First-principles data

We ran SevenNet-l3i5 (machine-learned potential) on the rhombohedral Hf6NO (11-20) surface (R-3, #148) (11.0 Å film) and found that its E_surf is 1.33 J m-2. We ran HISS+SOC on the tetragonal SrRuNiSi2 (100) surface (I-4m2, #119) (4.0 Å film) (remark: doubtful: it includes the strain energy of another functional's geometry) and found that its E_surf is 1.60 J m-2. We ran PET-OMat-S (machine-learned potential) on the orthorhombic AgCu3 (001) surface (Imma, #74) (22.1 Å film) and found that its E_surf is 1.01 J m-2. We ran HSE03+SOC on the tetragonal La3ZnIn2 (110) surface (P4/mmm, #123) (8.0 Å film) (remark: doubtful: it includes the strain energy of another functional's geometry) and found that its E_surf is 0.85 J m-2.